DFT results

1. aqueous Si(OH)$_2$F-F + OH⁻ reaction (Si-F bond broken), associative attack at 1 molar etchant, with 3 more water molecules included explicitly: ωB97M-V/C-PCM//B3LYP-D4 (remark: this method missed its lab check) G$_{rel}$ of the reactant complex (RC) at 25 °C, with the infinitely separated reactants set to zero -42.0 kJ mol⁻¹, activation free energy ΔG‡ from the isolated reactants to TS1 at 25 °C (H transfer with formation of the Si-O bond) 9.4 kJ mol⁻¹, ΔG$_{IM}$ relative to the sum of the isolated reactants (adduct intermediate, T = 25 °C) -60.6 kJ mol⁻¹, ΔG‡(TS2) with respect to the separated reactants for Si–F bond scission at 25 °C -38.9 kJ mol⁻¹, free energy of the product complex with respect to the isolated reactants at 25 °C -58.9 kJ mol⁻¹
2. Ge-Si oxidation reaction of Ge(SiH$_3$)$_2$F-SiH$_3$ (a molecular model of SiGe) with aqueous peroxyacetic acid, 1 M etchant, +3 explicit H2O, multi-step oxidation: ωB97M-V/SMD//B3LYP-D4 (remark: this method missed its lab check) G$_{rel}$ of the reactant complex (RC) at 25 °C, with the infinitely separated reactants set to zero 17.6 kJ mol⁻¹, activation free energy ΔG‡ from the isolated reactants to TS1 at 25 °C (H transfer with formation of the Si-O bond) 73.8 kJ mol⁻¹, Gibbs energy of the uncleaved intermediate referenced to infinitely separated reactants at 25 °C 73.5 kJ mol⁻¹, Gibbs energy of the second transition state relative to the separated reactants (Ge-O forms, Ge-Si breaks, O-O breaks and H transfer, 25 °C) 84.9 kJ/mol, free energy of the product complex with respect to the isolated reactants at 25 °C -430.3 kJ mol⁻¹
3. aqueous Si-O scission with the HF/H$_3$O⁺ pair as the etchant (Si(OH)F$_2$-OSi(OH)$_3$ cluster for SiO$_2$), 3 additional explicit water molecules, 1 M preassociated etchant, associative pathway: r²SCAN-D4/SMD//B3LYP-D4 (remark: this method missed its lab check) G$_{rel}$ of the reactant complex (RC) at 25 °C, with the infinitely separated reactants set to zero 12.0 kJ mol⁻¹, Gibbs free energy change at 25 °C from the separated reactants to transition state 1 (Si-F bond-forming step) 33.8 kJ mol⁻¹, relative Gibbs energy of intermediate 1 (adduct, 25 °C, separated reactants = 0) 11.2 kJ mol⁻¹, G$_{rel}$ of the 2nd TS (H transfer, 25 °C, reference: reactants at infinite separation) 31.7 kJ mol⁻¹, ΔG of the second intermediate vs. separated reactants (adduct, 25 °C) 29.7 kJ mol⁻¹, G$_{rel}$ of the 3rd TS (Si-O bond-breaking step, T = 25 °C, zero at isolated reactants) 38.7 kJ mol⁻¹
4. the aqueous oxidation of the Si-Ge bond of SiH2(GeH3)-GeH3 (a cluster model of SiGe) by H2O2 with NH3, 3 further explicit waters, etchant at 1 mol/L, its parts already together, multistep oxidation: PBE0-D3(BJ)/SMD//B3LYP-D4 (remark: this method missed its lab check) G$_{rel}$ of the reactant complex (RC) at 25 °C, with the infinitely separated reactants set to zero 27.0 kJ mol⁻¹, Gibbs free energy change at 25 °C from the separated reactants to transition state 1 (Si-O bond-forming step) 61.5 kJ mol⁻¹, ΔG$_{IM}$ relative to the sum of the isolated reactants (adduct intermediate, T = 25 °C) 51.2 kJ mol⁻¹, Gibbs energy of the second transition state relative to the separated reactants (Ge-O forms, Si-Ge breaks, O-O breaks and 2 H transfers, 25 °C) 81.2 kJ/mol, free energy of the product complex with respect to the isolated reactants at 25 °C -375.4 kJ mol⁻¹
5. aqueous-phase hydrolysis of the Al-N linkage by H$_3$O⁺ in the Al(OH)$_2$(H$_2$O)-NHAl(OH)$_2$(H$_2$O) cluster representing AlN, 3 additional explicit water molecules, 1 M etchant, hydrolysis: ωB97M-V/C-PCM//B3LYP-D4 (remark: this method missed its lab check; includes the metal's uptake of water; the metal may hold too few waters; forms with a further bridge, which can be much lower, were left out) G$_{rel}$ of the reactant complex (RC) at 25 °C, with the infinitely separated reactants set to zero -33.7 kJ mol⁻¹, relative Gibbs free energy of the Al–N cleavage TS at 25 °C (separated reactants = 0) 18.9 kJ mol⁻¹, free energy of the product complex with respect to the isolated reactants at 25 °C -69.6 kJ mol⁻¹
6. the aqueous cleavage of the Ge-Si bond of Ge(SiH3)2F-SiH3 (a cluster model of SiGe) by HF, 3 further explicit waters, etchant at 1 mol/L, associative path: ωB97M-V/SMD//B3LYP-D4 (remark: this method missed its lab check) G$_{rel}$ of the reactant complex (RC) at 25 °C, with the infinitely separated reactants set to zero 24.7 kJ mol⁻¹, ΔG$_{IM}$ relative to the sum of the isolated reactants (adduct intermediate, T = 25 °C) 39.8 kJ mol⁻¹, relative Gibbs energy of TS2 (Ge-Si cleavage and H transfer, 25 °C, separated reactants = 0) 155.6 kJ mol⁻¹, free energy of the product complex with respect to the isolated reactants at 25 °C -3.8 kJ mol⁻¹
7. aqueous oxidation of the Si-Si bond of SiH(OH)-Si on an edge of a ten-atom cage cut from silicon and capped with H, as on a (100) face (a cluster model of silicon) by peracetic acid, 1 M etchant, +3 explicit H2O, multi-step oxidation: ωB97M-V/C-PCM//B3LYP-D4 (remark: this method missed its lab check) G$_{rel}$ of the reactant complex (RC) at 25 °C, with the infinitely separated reactants set to zero 25.9 kJ mol⁻¹, G$_{rel}$ of the 1st TS (Si–O formation with 3-fold H transfer, 25 °C, separated reactants as reference) 89.1 kJ mol⁻¹, ΔG$_{IM}$ relative to the sum of the isolated reactants (adduct intermediate, T = 25 °C) 38.1 kJ mol⁻¹, Gibbs energy of the second transition state relative to the separated reactants (2 Si-O bonds form, Si-Si breaks and O-O breaks, 25 °C) 83.1 kJ/mol, free energy of the product complex with respect to the isolated reactants at 25 °C -482.7 kJ mol⁻¹
8. the aqueous cleavage of the Si-N bond of Si(NH2)3-NHSiH3 (a cluster model of silicon nitride) by water, 3 further explicit waters, in pure water, associative path: LC-ωPBE-D3(BJ)/SMD//B3LYP-D4 (remark: this method missed its lab check) G$_{rel}$ of the reactant complex (RC) at 25 °C, with the infinitely separated reactants set to zero 9.7 kJ mol⁻¹, Gibbs free energy change at 25 °C from the separated reactants to transition state 1 (Si-O bond-forming step) 73.9 kJ mol⁻¹, relative Gibbs energy of intermediate 1 (adduct, 25 °C, separated reactants = 0) -8.3 kJ mol⁻¹, G$_{rel}$ of the 2nd TS (H transfer, 25 °C, reference: reactants at infinite separation) 29.8 kJ mol⁻¹, ΔG of the second intermediate vs. separated reactants (adduct, 25 °C) 25.0 kJ mol⁻¹, G$_{rel}$ of the 3rd intermediate (adduct, T = 25 °C, zero at isolated reactants) 8.3 kJ mol⁻¹